Compound; Symmetry; System; Functional; Remark; Result
AlGaB₂P₄; Pm, #6; -0.8% (100) biaxial strain; PBE0; -; calculated bandgap energy 1.78 eV
Ga₂Au₂SeS₃; Cm, #8; -; DFT (PBEsol); -; lowest zone-center optical phonon frequency (negative if imaginary) 53.02 cm^-1
PbFe₂Ba₃S₉; P3̄m1, #164; -; HSE06 hybrid DFT; -; "DOS within ~0.4 eV of EF 0.246 states/eV per atom; spin polarisation of the electronic states near the Fermi level 45.66 %; maximum spin magnetic moment on a single atom 3.684 Bohr magnetons"
CdZn4S5; R3m; -; Stillinger-Weber (force field); -; lowest zone-center optical phonon frequency (negative if imaginary) 46.92 cm^-1
Sc₂Sr₃O₆; I4/mmm, #139; -; r2SCAN meta-GGA; -; "unit-cell parameter a 4.057 Å; unit-cell parameter c 20.07 Å; theoretical density 4.513 g/cm^3; average distance from each atom to its closest neighbor 2.137 Å; shortest Sr–neighbor distance in the first coordination shell 2.412 Å; maximum distance from Sr to its first-shell neighbors 2.619 Å"
PbZnCd2Se2Te2; Cm; -; HSE06 hybrid DFT; -; "directionally averaged hole effective mass (harmonic mean) 0.490 m_0; formation energy referenced to the Cm phases of PbCd₃Se₂Te₂ and PbZn₃Se₂Te₂ -6.640 meV per atom"
ScNaS₂O₈; P3̄m1, #164; -; SevenNet-0 (machine-learned potential); -; volume 14.0 Å3/atom
ZnHgCd₂Se₄; P4̄m2, #115; -; PET-MAD-S 1.6 (machine-learned potential); -; "polycrystalline shear modulus in the Voigt-Reuss-Hill approximation 18.23 GPa; Young's modulus E in the Hill approximation 48.81 GPa; C11 77.66 GPa; C12 28.04 GPa; C13 43.77 GPa; C33 68.15 GPa"
BeCu2GeTeSe3; P1; -; PET-OMat-S (machine-learned potential); -; incompressibility 60 GPa
Al₂GaInN₄; C2/m, #12; 2.5 GPa; PBEsol on HSE06 bands with spin–orbit coupling; -; orientation-averaged electron mobility at 300 K 316.9 cm²/Vs
Be₄HgS₅; I4̄m2, #119; -1% uniaxial strain parallel to [110]; r2SCAN meta-GGA; -; mean transverse normal strain 0.308 %
Mg₃BeTe₄; P4̄3m, #215; -; SevenNet-l3i5 (machine-learned potential); -; volume 31.5 Å3/atom
GaV₃O₈; Cm, #8; -; DFT (PBEsol); -; calculated bandgap energy 0.00 eV
Ga3B4P7; I-4m2; -1% biaxial strain in the (100) plane; r2SCAN meta-GGA; without LO-TO splitting; highest optical phonon frequency at Γ 729 cm^-1
AlIn₂Y₂N₅; R3̄m, #166; +1.5% shear deformation between [0001] and [112̄0]; r2SCAN meta-GGA; -; "E_strained − E_unstrained 0.807 meV per atom; shear stress σs 1.375 GPa"
Sn₈PdCu; C222, #21; -; DFT (PBEsol); -; calculated bandgap energy 0.00 eV
Y2NiZnSi2; Pmm2; -; HSE06 hybrid DFT; -; calculated bandgap energy 0.00 eV
InB3Sb2As2; Amm2; -; HSE06 hybrid DFT; -; lowest zone-center optical phonon frequency (negative if imaginary) -29.57 cm^-1
MgHg2Zn2S5; Imm2; -; r2SCAN meta-GGA; without LO-TO splitting; highest optical phonon frequency at Γ 382 cm^-1
Ti₃N₄; R3̄m, #166; -; DFT (PBEsol); -; volume 9.7 Å3/atom
GaZrSc; P4/nmm, #129; -; r2SCAN meta-GGA; -; ρ0 × λ (∥ c) 51.20 10⁻¹⁶ Ω m²
CdHgZnSe3; Cm; -; PET-OMat-S (machine-learned potential); -; volume 27.9 Å3/atom
SrBrI; P4/nmm; -; r2SCAN meta-GGA; -; volume 35.1 Å3/atom
Cu₃PtSr₂; R3̄m, #166; lattice fixed to that of Sr₂PtPd₃; r2SCAN meta-GGA; -; "phonon-limited basal-plane resistivity at 300 K 91.28 μΩ cm; ρc (phonon-limited, 300 K) 41.97 μΩ cm; λ 0.535; electronic mean free path at T = 300 K 4.315 nm"